Simulation summary

When the reaction O(surface) + Br2(g) → 2 Br(surface) + 1/2 O2(g) on Br-substituted hexagonal La2O3(0001), initially bare, with 0.8 O per nm² each swapped for 2 Br (A = 1.20 nm² per surface cell) is calculated with r²SCAN+rVV10 (remark: not checked against measurements), the mean reaction energy (from zero up to this coverage) is -1.42 eV.
When an O atom (bonded to 1 In and 2 Ga; 2.68 Å from the defect) at interstitial H (charge -1; as a hydroxyl; nearest metals Ga at 2.4 Å, Ga at 2.5 Å, In at 2.5 Å, Ga at 3.3 Å and Ga at 3.5 Å) in In-Ga-Zn oxide (amorphous, 1:4:1 metal atomic ratio) is calculated with LAK on r²SCAN geometries (remark: such values missed their lab check; a learned potential made the glass; the structure isn't a minimum in HSE06; metals trap two of the electrons, and in HSE06 such forms are almost never as stable as charge +1; includes a lasting rearrangement of the glass), the quadrupole coupling C_Q of ¹⁷O is 4.93 MHz.
We ran RPBE on an O vacancy near the interface of orthorhombic Hf0.5Zr0.5O2(100) on amorphous SiO2 (1.8 Å into the amorphous SiO2 from interface 1, total charge 0, reaction: Si-Si + HF → Si-F + H-Si) (remark: one path at one site in one model; an end point may not be fully relaxed; may include a change elsewhere in the stack; not checked against measurements) and found that its forward barrier is 1.73 eV.
When a C atom (in C2H5; bonded to 3 H and C) of reacted GaEt3 (split into C4H10Ga (on Ge) and C2H5 (on Si)) on bare Si0.5Ge0.5(100) slab with surface dimers buckled in a p(2 × 2) pattern (adsorbed at an areal density of 0.82/nm²) is calculated with HSE06 ΔSCF on r²SCAN+rVV10 geometries (remark: its lab check passed, but had no case like this; one random arrangement of the alloy; other products may be lower), the core-level C 1s binding energy (from the vacuum level of the adsorbate-free surface, calibrated to one measured line) is 289.37 eV.
When As on In's site in zinc-blende InP (space group F-43m) (net spin 0 μB at charge +2 and 1 μB at charge +1) is calculated with HSE06 + one-dimensional multiphonon theory (remark: from an extrapolated curve; other routes probably dominate; such values missed their lab check badly, and real capture can be far faster), the direct multiphonon capture cross-section at 300 K (electron capture at charge +2) is 2.3e-15 cm², the direct multiphonon capture cross-section at 150 K (electron capture at charge +2) is 4.8e-16 cm², the direct multiphonon capture cross-section at 450 K (electron capture at charge +2) is 6.6e-15 cm², the direct multiphonon capture coefficient at 300 K (electron capture at charge +2) is 9.5e-08 cm³/s and the activation energy of the capture cross-section near 300 K (electron capture at charge +2) is 0.07 eV.
When interstitially dissolved F in the subsurface region of TiSi(210) terminated by Si and Ti (axes b < c < a, the most weakly bound atom of an adsorbed layer of 5.1 F atoms/nm² (5 per cell), with the others left on the surface, most stable site up to 2.15 Å deep) is calculated with BEEF-vdW on rescaled rev-vdW-DF2 geometries (remark: the same calculation in rev-vdW-DF2 missed its lab check on pure metals), the energy relative to F on the surface is 1.87 eV.
When the gas-phase dissociative ionization e⁻ + GeMe3(O2CH) → GeMe3⁺ + O2CH + 2 e⁻ is calculated with CCSD(T)//ωB97X-D3(BJ) (remark: not checked against measurements), the thermochemical threshold energy at 0 K is 11.08 eV.
When gaseous SbCl5 (name: antimony pentachloride) is calculated with binary-encounter-Bethe (BEB) theory on G0W0 levels//ωB97X-D3(BJ) (remark: this method missed its lab check), the peak total electron-impact ionization cross section is 20.4 Å².